Computed values

With DFT (r2SCAN), we obtain for Ti2N2O [Cmc21, #36] a density of 2.826 g/cm³, a mean distance to the nearest neighbour of 1.851 Å, a lattice constant a of 10.06 Å, a lattice constant b of 6.021 Å, a lattice constant c of 5.421 Å and a mean distance from the Ti site to its 4 nearest neighbours of 1.886 Å.
With DFT (r2SCAN), we obtain for silver zinc germanide (Ag4Zn2Ge) [Cmmm, #65] a density of 8.708 g/cm³, a mean distance to the nearest neighbour of 2.676 Å, a lattice constant a of 7.187 Å, a lattice constant b of 7.986 Å, a lattice constant c of 4.219 Å and a mean distance from the Ge site to its 12 nearest neighbours of 2.817 Å.
Calculations on calcium cadmium bromide (CaCdBr2) [R-3m, #166] with DFT (r2SCAN) yield a density of 3.428 g/cm³, a mean distance to the nearest neighbour of 3.211 Å, a lattice constant a of 4.187 Å, a lattice constant c of 29.90 Å and a mean distance from the Cd site to its 12 nearest neighbours of 4.176 Å.
With DFT-PBEsol, we obtain for barium magnesium sulfide (Ba2MgS3) [Immm, #71] a density of 4.044 g/cm³, a mean distance to the nearest neighbour of 2.855 Å, a lattice constant a of 4.140 Å, a lattice constant b of 6.163 Å, a lattice constant c of 12.72 Å and a mean distance from the Mg site to its 6 nearest neighbours of 2.837 Å.
With HSE06+D3, we obtain for indium(II) sulfide [Fmm2, #42] a density of 4.490 g/cm³, a mean distance to the nearest neighbour of 2.514 Å, a lattice constant a of 3.883 Å, a lattice constant b of 16.74 Å, a lattice constant c of 6.685 Å and a mean distance from the In site to its first shell of neighbours of 2.514 Å. Experiment gives InS (orthorhombic, Pnnm) a density of 5.2 g/cm³ (298 K).
Calculations on the Ca-Li-Pd compound Ca8LiPd3 [P422, #89] with DFT (r2SCAN) yield a density of 3.066 g/cm³, a mean distance to the nearest neighbour of 3.071 Å and a mean distance from the Li site to its 10 nearest neighbours of 3.263 Å.
Calculations on molybdenum(IV) telluride [P63mc, #186] with r2SCAN+rVV10 yield a density of 7.454 g/cm³, a mean distance to the nearest neighbour of 2.721 Å, a lattice constant a of 3.547 Å, a lattice constant c of 28.73 Å and a shortest distance from Mo to another atom of 2.720 Å. Experiment gives MoTe2 (hexagonal, P63/mmc) a density of 7.7 g/cm³ (298 K).
Calculations on the Sn-Bi compound SnBi3 [R-3m, #166] with DFT-PBEsol yield a density of 9.716 g/cm³, a mean distance to the nearest neighbour of 3.137 Å, a lattice constant a of 8.840 Å, a lattice constant c of 11.30 Å and a mean distance from the Bi site to its 2 nearest neighbours of 3.120 Å.
With DFT (r2SCAN), we obtain for the Cu-Au-Sn compound CuAuSn [F-43m, #216] a density of 11.04 g/cm³, a mean distance to the nearest neighbour of 2.646 Å, a lattice constant a of 6.110 Å and a mean distance from the Au site to its 4 nearest neighbours of 2.646 Å.
Calculations on SnGe3S3Te [Pm, #6] with r2SCAN+rVV10 yield a density of 4.841 g/cm³, a mean distance to the nearest neighbour of 2.511 Å, a lattice constant a of 4.728 Å, a lattice constant b of 3.826 Å, a lattice constant c of 10.63 Å and a β of the conventional cell of 90.78 °.
Calculations on AlLaAg2 [R-3m] with DFT-PBEsol yield a density of 7.203 g/cm³, a mean distance to the nearest neighbour of 2.825 Å, a lattice constant a of 4.621 Å, a lattice constant c of 14.27 Å and a mean distance from the Al site to its 6 nearest neighbours of 2.751 Å.
Calculations on the Fe-Rh-Cu compound FeRhCu4 [Amm2, #38] with DFT-PBEsol yield a density of 9.637 g/cm³, a mean distance to the nearest neighbour of 2.502 Å, a lattice constant a of 4.174 Å, a lattice constant b of 7.673 Å, a lattice constant c of 4.443 Å and a mean distance from the Cu site to its 12 nearest neighbours of 2.561 Å.
With DFT (r2SCAN), we obtain for the Ti-Ir-Cd-Al compound TiIrCdAl [F-43m, #216] a density of 10.01 g/cm³, a mean distance to the nearest neighbour of 2.734 Å, a lattice constant a of 6.314 Å and a mean distance from the Cd site to its 8 nearest neighbours of 2.734 Å.
With DFT (r2SCAN), we obtain for Cd4Al2PNO4 [Cm, #8] a density of 5.527 g/cm³, a mean distance to the nearest neighbour of 1.987 Å, a lattice constant a of 6.186 Å, a lattice constant b of 10.16 Å, a lattice constant c of 5.865 Å and a β of the conventional cell of 93.21 °.
Calculations on zirconium tantalum arsenide (ZrTaAs2) [P-6m2, #187] with DFT (r2SCAN) yield a density of 9.145 g/cm³, a mean distance to the nearest neighbour of 2.635 Å, a lattice constant a of 3.789 Å, a lattice constant c of 12.33 Å and a mean distance from the Ta site to its 6 nearest neighbours of 2.637 Å.
Calculations on potassium azide [R-3m, #166] with DFT (r2SCAN) yield a density of 1.662 g/cm³, a mean distance to the nearest neighbour of 1.597 Å, a lattice constant a of 4.152 Å, a lattice constant c of 16.28 Å and a mean distance from the K site to its 6 nearest neighbours of 2.845 Å. In experiments on KN3 (I4/mcm), the density is 2.038 g/cm³.